Q: What does PET-OMAD-S (machine-learned potential) give for ordered AlP0.8As0.2 (I-4m2) (remark: without LO-TO splitting)?
A: The highest optical phonon frequency at Γ is 466 cm-1.

Task: estimate the B1WC result for cubic CaSiO3 perovskite (biaxially strained by +1.5% in the (110) plane) (remark: without LO-TO splitting).
Answer: highest optical phonon frequency at Γ 746 cm-1

Q: What does r²SCAN give for Cs3WO3F3 (R3) (remark: without LO-TO splitting)?
A: The highest optical phonon frequency at Γ is 914 cm-1.

Task: estimate the HSE06 result for V5Mg intermetallic (Cmmm) (remark: without LO-TO splitting).
Answer: highest optical phonon frequency at Γ 377 cm-1

Q: What does PET-MAD-S 1.6 (machine-learned potential) give for Sr2PdPt intermetallic (R3m) (remark: without LO-TO splitting)?
A: The highest optical phonon frequency at Γ is 177 cm-1.

Q: What does PET-OMAD-S (machine-learned potential) give for ZrTaGe2Si2 (C2/m) (remark: without LO-TO splitting)?
A: The highest optical phonon frequency at Γ is 282 cm-1.

Task: estimate the PBEsol result for AlSc2In3N6 (aluminum scandium indium nitride) (P3m1) (remark: without LO-TO splitting).
Answer: highest optical phonon frequency at Γ 647 cm-1

Q: What does rev-vdW-DF2 give for AuPS2 (Pm) ((100) biaxial strain, ε_∥ = +2%, ε_⊥ = 0) (remark: without LO-TO splitting)?
A: The highest optical phonon frequency at Γ is 552 cm-1.

Q: What does r²SCAN give for Ta2WSiC4 (P3m1) ((0001) biaxial strain, ε_∥ = +1.6%, ε_⊥ = 0) (remark: without LO-TO splitting)?
A: The highest optical phonon frequency at Γ is 696 cm-1.

Q: What does PET-OMat-S+D3(BJ) (machine-learned potential) give for Sc2SbAsO6 (R3m) (remark: without LO-TO splitting)?
A: The highest optical phonon frequency at Γ is 741 cm-1.

Q: What does PET-OMat-S (machine-learned potential) give for Ca2Rh3Ni intermetallic (R-3m) (uniaxially strained by +2% along [1-100]) (remark: without LO-TO splitting)?
A: The highest optical phonon frequency at Γ is 248 cm-1.

Task: estimate the PBEsol result for WNi intermetallic (Cmcm) (remark: without LO-TO splitting).
Answer: highest optical phonon frequency at Γ 320 cm-1

Q: What does HSE12s give for NbNiSn intermetallic (F-43m) (remark: without LO-TO splitting)?
A: The highest optical phonon frequency at Γ is 226 cm-1.

Q: What does rev-vdW-DF2 give for Zr2SiPTe2 (P-4m2) (remark: without LO-TO splitting)?
A: The highest optical phonon frequency at Γ is 362 cm-1.

Q: What does SevenNet-0 (machine-learned potential) give for Pd2AuIn3 intermetallic (P-3m1) (remark: without LO-TO splitting)?
A: The highest optical phonon frequency at Γ is 124 cm-1.

Q: What does PET-OMat-S (machine-learned potential) give for Zr2SnN (zirconium tin nitride) (R3m) (remark: without LO-TO splitting)?
A: The highest optical phonon frequency at Γ is 463 cm-1.

Q: What does HSE06 give for Y3C (yttrium carbide) (Immm) (remark: without LO-TO splitting)?
A: The highest optical phonon frequency at Γ is 391 cm-1.

Q: What does PET-OMAD-S (machine-learned potential) give for CaMgGe (calcium magnesium germanide) (Pnma) (remark: without LO-TO splitting)?
A: The highest optical phonon frequency at Γ is 263 cm-1.

Task: estimate the r²SCAN result for W5Mo4 (I4/mmm) (at 2.5 GPa) (remark: without LO-TO splitting).
Answer: highest optical phonon frequency at Γ 261 cm-1

Q: What does EAM (force field) give for Ti3Cu4 intermetallic (I4/mmm) (remark: doubtful: it relaxed to a cell whose proportions differ from the given one's by over 8%; without LO-TO splitting)?
A: The highest optical phonon frequency at Γ is 275 cm-1.

Task: estimate the r²SCAN result for B4P3Sb (Amm2) (remark: without LO-TO splitting).
Answer: highest optical phonon frequency at Γ 785 cm-1

Q: What does PBEsol give for Zr3AlC2N2 (P3m1) (remark: without LO-TO splitting)?
A: The highest optical phonon frequency at Γ is 694 cm-1.

Q: What does PBEsol give for GaAsO3 (R3m) (remark: without LO-TO splitting)?
A: The highest optical phonon frequency at Γ is 744 cm-1.

Task: estimate the r²SCAN result for In3GaP3Sb (R3m) (+3% uniaxial strain along [1-100]) (remark: without LO-TO splitting).
Answer: highest optical phonon frequency at Γ 349 cm-1

Task: estimate the r²SCAN result for Cd2HgZn3S6 (cadmium mercury zinc sulfide) (P3m1) (remark: without LO-TO splitting).
Answer: highest optical phonon frequency at Γ 339 cm-1

Q: What does PBEsol give for α-OsP4 (P21/c) (remark: without LO-TO splitting)?
A: The highest optical phonon frequency at Γ is 521 cm-1.

Task: estimate the PBEsol result for CaBeF4 (calcium beryllium fluoride) (I4_1/a) (remark: without LO-TO splitting).
Answer: highest optical phonon frequency at Γ 769 cm-1

Task: estimate the SOGGA result for CaSF (C2/m) (on the lattice of BaSF) (remark: without LO-TO splitting).
Answer: highest optical phonon frequency at Γ 478 cm-1

Q: What does PET-OMat-S (machine-learned potential) give for Mg2Pd3Sb (magnesium palladium antimonide) (P-3m1) (remark: without LO-TO splitting)?
A: The highest optical phonon frequency at Γ is 250 cm-1.

Task: estimate the rVV10 result for ordered ZrSe0.75S1.25 (Cm) (remark: without LO-TO splitting).
Answer: highest optical phonon frequency at Γ 304 cm-1

Q: What does rev-vdW-DF2 give for AgIn2SbTe2 (I-4m2) (remark: without LO-TO splitting)?
A: The highest optical phonon frequency at Γ is 170 cm-1.

Q: What does PBEsol give for Rb2AsI5 (I4mm) (remark: without LO-TO splitting)?
A: The highest optical phonon frequency at Γ is 230 cm-1.